- geikielite (MgTiO<sub>3</sub>) [R-3, no. 148]: GW (G₀W₀@PBE) calculated smallest direct gap 5.718 eV [expt.: band gap = 3.7 eV (geikielite)]
- NaLiSb<sub>2</sub>F<sub>12</sub> [R-3m, no. 166]: GLLB-SC calculated smallest direct gap 8.888 eV
- TiSi2O6 [C222], on the lattice of HfSi2O6: optB88-vdW calculated smallest direct gap 3.551 eV
- antifluorite Rb2Se [Fm-3m], at 2 GPa: WC calculated smallest direct gap 2.433 eV
- Ba<sub>2</sub>TiPbO<sub>6</sub> [P4mm, no. 99]: PBE0 calculated smallest direct gap 3.678 eV
- AlSb [F-43m, no. 216], -3% uniaxial strain along [111], other dimensions held: GW (G₀W₀@PBE) calculated smallest direct gap 2.010 eV [expt.: unstrained AlSb (zincblende, F-43m): smallest direct gap = 2.32 eV (77 K, optical)]
- CaTi2O5 [Pmmn]: DFT-HSE06 calculated smallest direct gap 4.700 eV
- ZnWO<sub>4</sub> [P2/c, no. 13], -2% biaxial strain in the (100) plane: DFT-PBEsol calculated smallest direct gap 2.847 eV